DFT results

PtO + Br⁺ + 2e⁻ channel in the electron ionization of gas-phase PtOBr by CCSD(T)//ωB97X-D3(BJ) (remark: not checked against measurements; some of this molecule's thresholds have a large triples correction; a ground state's spin is unsure) → thermochemical threshold energy at 0 K 14.46 eV